First-principles data

Calculations on an ordered monolayer of the thiol C12H26S (R-SH → RS* + ½ H2, R = dodecyl) on clean ZrN(100) (3.82 molecules per nm², 2 per cell) with BEEF-vdW on rev-vdW-DF2 geometries (remark: not checked against measurements) yield a reaction energy per molecule (from the uncoated surface and the gas, negative if favourable) of -2.38 eV and a work function of the uncoated surface of 2.70 eV.
With r²SCAN+rVV10 on rev-vdW-DF2 geometries, we obtain for an ordered monolayer of the carboxylic acid C11H5F17O2 (R-COOH → RCOO* + ½ H2, R = 1H,1H,2H,2H-perfluorodecyl) on bare Cu(110) substrate (3.72 molecules per nm², 2 per cell) (remark: not checked against measurements; a thicker slab binds a little more weakly) a reaction energy per molecule (from the uncoated surface and the gas, negative if favourable) of -2.19 eV.
With rev-vdW-DF2, we obtain for an ordered monolayer of the sulfonic acid C18H38O3S (R-SO3H → RSO3* + H*, R = octadecyl, H* on a surface anion) on clean rutile SnO₂ (110) surface (2.33 molecules per nm², 1 per cell) (remark: not checked against measurements; sensitive to the slab's thickness) a reaction energy per molecule (from the uncoated surface and the gas, negative if favourable) of -4.30 eV and a reaction energy per area (from the uncoated surface and the gas, negative if favourable) of -10.0 eV/nm².
Calculations on an ordered monolayer of the alkene C10H20 (C-H* + R-CH=CH2 → C-CH2CH2R*, R = octyl) on diamond(111) fully terminated by H, one H per top-layer C atom (3.65 molecules per nm², 1 per cell) with BEEF-vdW on rev-vdW-DF2 geometries (remark: not checked against measurements) yield a reaction energy per molecule (from the uncoated surface and the gas, negative if favourable) of -0.40 eV.
Calculations on an ordered monolayer of the sulfonic acid C10H5F17O3S (R-SO3H → RSO3* + H*, R = 1H,1H,2H,2H-perfluorodecyl, H* on a surface anion) on uncovered (101̄0) surface of hexagonal wurtzite-type ZnO (2.98 molecules per nm², 1 per cell) with BEEF-vdW on rev-vdW-DF2 geometries (remark: not checked against measurements) yield a reaction energy per molecule (from the uncoated surface and the gas, negative if favourable) of -3.52 eV.
With rev-vdW-DF2, we obtain for an ordered monolayer of the amine C12H27N (R-NH2 → RNH2*, R = dodecyl) on clean TiC(100) (5.36 molecules per nm², 1 per cell) (remark: not checked against measurements) a reaction energy per molecule (from the uncoated surface and the gas, negative if favourable) of -1.68 eV, a reaction energy per area (from the uncoated surface and the gas, negative if favourable) of -9.0 eV/nm² and a work function of the uncoated surface of 4.66 eV.
With rev-vdW-DF2, we obtain for an ordered monolayer of the carboxylic acid C12H22O2 (R-COOH → RCOO* + H*, R = undec-10-enyl, H* on a surface anion) on clean rutile TiO₂ (110) surface (2.61 molecules per nm², 1 per cell) (remark: not checked against measurements; sensitive to the slab's thickness) a reaction energy per molecule (from the uncoated surface and the gas, negative if favourable) of -2.46 eV and a reaction energy per area (from the uncoated surface and the gas, negative if favourable) of -6.4 eV/nm².
With optB88-vdW on rev-vdW-DF2 geometries, we obtain for an ordered monolayer of the alkyne C6H10 (R-C≡CH → RCC* + ½ H2, R = butyl) on bare Ta(110) substrate (5.21 molecules per nm², 2 per cell) (remark: not checked against measurements) a reaction energy per molecule (from the uncoated surface and the gas, negative if favourable) of -4.00 eV.